Computed values

Crystal  Space group  experiment  Functional  Remark  Net magnetic moment [μB/atom]
NbO2F  Pc  -  r²SCAN  -  0.00
Mn12RuSn3  Im-3m, No. 229  -  r²SCAN  -  0.00
SrFeSi  P-6m2, No. 187  -  r²SCAN  -  0.00
Y2Pt3Si  Cm, No. 8  -  r²SCAN  -  0.00
BaY2Mg2C3  P2_1/m, No. 11  -  r²SCAN  the magnetic order is undecided  0.01
Li2FeF4  P4_2/mnm, No. 136  -  r2SCAN+U  -  0.00
CuMoS2  P-1, No. 2  -  r2SCAN+rVV10  -  0.00
TcMn4OsZn2C  Pmmm, No. 47  -  r²SCAN  -  1.36
Li2In3Bi3  R3m, No. 160  -  r²SCAN  -  0.00
HfTiMoAu  P4/nmm, No. 129  -  r²SCAN  -  0.00
HfZr4C4  C2/c  -  r²SCAN  -  0.00
InSbSiSe5  P3m1, No. 156  -  r2SCAN+rVV10  -  0.00
VMnSb  P4/nmm  -  r2SCAN+rVV10  -  0.00
AlMo3O6  C2/m, No. 12  -  r²SCAN  -  0.00
WRuIr2Pt  P4/nmm, No. 129  -  r²SCAN  -  0.00
Ni7B  Cmcm, No. 63  -  r²SCAN  -  0.43
BaLaMnF7  P2_12_12_1, No. 19  -  r2SCAN+U  -  0.00
CrBrCl2  Cmcm, No. 63  -  r²SCAN  -  0.00
V2Pd5Cu  P4/mmm, No. 123  -  r²SCAN  -  0.00
Ti3MnC4  Cmmm, No. 65  -  r²SCAN  -  0.00
HfTiCrC  P4mm  -  r²SCAN  -  0.14
Er4Fe2NiCuC4  P42/mmc  -  r²SCAN  4f moments left out  0.00
Heusler Co2FeGe  -  saturation moment per atom = 1.39 μB (at 4.2 or 5 K)  revTPSS  -  1.44
α-magnesium pyrophosphate  P2_1/c, No. 14  -  r²SCAN  -  0.00